Simulation summary

compound; space group; method; bulk modulus [GPa]
Sr2BiSbO6; No. 12; DFT (PBEsol); 130